Computed values

Sr$_3$La$_2$Pb$_3$ (space group P6$_3$/mcm) was studied in r2SCAN meta-GGA, where its volume equals 38 Å³/atom.